Computed values

Ba2Ca2Zn2AsPBi2 [Cm], at 6 GPa by TASK -> theoretical bandgap 0.90 eV
Mn₂Co₂Ni₃ [Cmmm] by HSE (remark: not the ground state) -> net magnetic moment μ 1.94 μ_B/atom
Y3CoZn2 [P4/mmm], at 3 GPa by PBEsol+DMFT -> largest persistent d-electron local moment in the paramagnet 0.459 μ_B, largest instantaneous d-shell magnetic moment 1.491 μ_B, quasiparticle mass renormalisation 1.401
C4H5NO4Te [P-1] by HSE06+D3(BJ) (remark: doubtful: it relaxed to a cell whose proportions differ from the given one's by over 8%) -> theoretical bandgap 3.34 eV
HfN (hafnium(III) nitride) [P6̄2m], +1.5% equibiaxial strain in (0001) by r²SCAN -> a-axis lattice constant 5.459 Å, lattice constant c 3.004 Å, ρ 12.37 g/cm3, average nearest-neighbour interatomic distance 2.210 Å, minimum first-shell coordination distance d_min of Hf 2.194 Å, maximum first-shell bond length around hafnium 2.242 Å; vs measured: unstrained HfN (cubic, Fm-3m): density = 13.9 g/cm³
Cu₂Se₃ [Immm] by HSE -> D(E) averaged from about 0.2 eV below to about 0.2 eV above E_F 0.203 states/eV per atom
TaRuCoPt [Pmmm] by r²SCAN -> theoretical bandgap 0.00 eV
In5GaAlN7 [R3m], -0.5% uniaxial strain along [0001] by r²SCAN -> electron effective mass 0.13 m0